IrRhAl2 in P4/mmm, 2 + 2 superlattice; GGA-PBE (remark: doubtful: it includes the strain energy of another functional's geometry); formation energy: -0.9 eV/atom